CaPbF₄ (P4/mmm) was studied in PET-MAD-S 1.6+D3(BJ) (machine-learned potential) (remark: without LO-TO splitting), where its highest-frequency Γ mode without LO–TO splitting equals 363 cm-1.